Computed values

zinc oxide (ZnO), N-on-O substitution paired with a Cu-on-Zn substitution, charge +2, spin 1, about Cs symmetry, nucleus: Zn with 4 O at 1.92 to 2.11 Å, 2.72 Å from the atom with the most spin, mean of 2 alike | HSE06 hybrid DFT (remark: the isotropic part lacks core polarization) | zinc-67 hyperfine interaction along the principal axis of weakest coupling: 1.45 MHz | middle ⁶⁷Zn A-tensor principal value (ordered by magnitude): 2.06 MHz | ⁶⁷Zn A-tensor principal value (largest by magnitude): 3.65 MHz